| Compound | Symmetry | Case | Theory | Remark | Result |
|---|---|---|---|---|---|
| CaPd₂As₂ | P4/mmm | - | PBEsol, harmonic | - | lowest optical phonon at Γ (negative if imaginary) by PBEsol 91 cm⁻¹; highest phonon at Γ without the LO shift by PBEsol 232 cm⁻¹; lowest phonon among the waves that double the cell (negative if imaginary) by PBEsol -45 cm⁻¹; most imaginary phonon (negative, or 0 if there is none) by PBEsol -45 cm⁻¹; top of the phonon spectrum by PBEsol 254 cm⁻¹ |
| TcPd₂ | Immm | - | DFT (PBEsol) | - | density 12.14 g/cm³; states at Fermi level 0.89 per eV per atom |
| Cs₂TlBiI₆ | R-3 | - | r2SCAN+rVV10, averaged at 300 K | - | mean hole mass 0.28 mₑ |
| dolomite-type MgCd(CO₃)₂ | R-3 | - | r2SCAN meta-GGA | - | density 4.14 g/cm³; energy above competing phases -6 meV/atom; cohesive energy 5.37 eV/atom |
| TlAuCl₄ | C2/c | - | r2SCAN+rVV10 | - | density 5.54 g/cm³; energy above competing phases 41 meV/atom; cohesive energy 2.66 eV/atom |
| SrAuSn₃ | P4/nmm | - | r2SCAN meta-GGA | - | net magnetic moment 0.00 μB per atom |
| CuNbO₃F | P-1 | - | r2SCAN meta-GGA | - | formation energy -2.29 eV per atom |
| LaIrSi₂P | I4mm | - | isotropic Eliashberg theory in r2SCAN | - | superconducting temperature by isotropic Eliashberg theory 1.8 K |
| MnSbSe₂I | C2/m | - | r2SCAN+rVV10, averaged at 300 K | - | mean hole mass 2.06 mₑ |
| Li₂Lu₄YCu₃ | P4/mmm | - | r2SCAN meta-GGA | - | volume 21.1 Å³ per atom |
| RbKLuF5 | C2/m | - | r2SCAN meta-GGA | - | electronic permittivity 2.10 |
| Cr₂N | P-31m | - | r2SCAN meta-GGA | - | net magnetic moment 0.00 μB per atom |
| Th₂Re₂Si₂C | C2/m | - | r2SCAN meta-GGA | - | width of the hyperbolic range of photon energy 0.00 eV; chroma C* 1; lightness L* 75; redness a* -1; yellowness b* 0.00; least plasma energy over polarisations 1.51 eV |
| NbTeSe | P3m1 | - | r2SCAN+rVV10, from the Fermi surface | - | mean plasma frequency 3.72 eV |
| CaNiAs | P-6m2 | - | r2SCAN meta-GGA | - | least plasma energy over polarisations 2.24 eV; share of sunlight that a flat surface absorbs 49 %; plasmonic quality −ε1/ε2 at 633 nm 0.28; reflectance at 633 nm 54 %; transmittance of daylight through a film 10 nm thick 51 %; contrast of the reflectance between polarisations at 633 nm 28 points |
| NaCl-type RuH | - | - | r2SCAN meta-GGA | - | density 10.84 g/cm³; energy above competing phases 145 meV/atom; cohesive energy 4.17 eV/atom; states at Fermi level 0.54 per eV per atom |
| Li₂S | Pnma | - | r2SCAN meta-GGA | - | electronic permittivity 4.09; lowest optical vibration at Γ 82 cm⁻¹; highest vibration at Γ, with the longitudinal shift 499 cm⁻¹; lowest polar vibration 134 cm⁻¹; static birefringence 0.69 |
| BaSrSeS | R3m | temperature: 300, carriers: electrons, doping: 19 | AMSET in r2SCAN with spin-orbit coupling | - | mobility of electrons at 300 K by AMSET 26 cm²/(V s); Seebeck coefficient with 10¹⁹ electrons per cm³ at 300 K by AMSET -284 μV/K; peak power factor with electrons at 300 K by AMSET 19.9 μW/(cm K²) |
| TlAgI₂ | I4/mcm | - | r2SCAN+rVV10, averaged at 300 K | - | mean hole mass 0.84 mₑ |
| CuTiSe₂ | P3m1 | - | r2SCAN meta-GGA | the magnetic order is undecided | largest atomic moment 0.86 μB; magnetisation 0.15 T; size of the spin polarisation at Fermi level 100 %; lead of parallel spins over the best other order 2 meV per magnetic atom |
| Ca3Ga2As4 | C2/c | - | r2SCAN+rVV10 | - | mean mass of the heavier carrier 0.47 mₑ |
| Na₅SnSb | R3m | - | DFT (PBE) | - | computed band gap 0.00 eV |
| Ca₁₃Mg₈Te₇O₄₂ | Cm | - | HSE06 hybrid DFT | - | computed band gap with spin-orbit coupling 4.89 eV |
| Cs₂AgSbBr₆ | P-3m1 | - | r2SCAN+rVV10 | - | density 4.73 g/cm³; energy above competing phases 12 meV/atom; cohesive energy 2.87 eV/atom |
| RbLa2F7 | P63/mmc | - | r2SCAN meta-GGA | - | computed least direct gap 7.24 eV |
| PbP2O6 | C2 | - | r2SCAN meta-GGA | - | net magnetic moment 0.00 μB per atom |
| AlBO₃ | R-3c | - | r2SCAN meta-GGA | - | computed band gap 6.17 eV |
| Hg3Br2 | C2/m | - | r2SCAN+D4 | - | net magnetic moment 0.00 μB per atom |
| Ca₂MgAg₃ | R-3m | - | DFT (PBEsol) | - | computed band gap 0.00 eV |
| CsHgBO₃ | P2₁3 | - | HSE06 hybrid DFT | - | computed least direct gap 1.96 eV; computed band gap with spin-orbit coupling 1.78 eV; density 5.63 g/cm³; energy above competing phases 60 meV/atom |
| Cs₂ZnBr₄ | Pnma | - | HSE06 hybrid DFT | - | computed band gap 5.16 eV |
| TlFeS2 | P42/mmc | - | r2SCAN+rVV10 | - | net magnetic moment 0.00 μB per atom |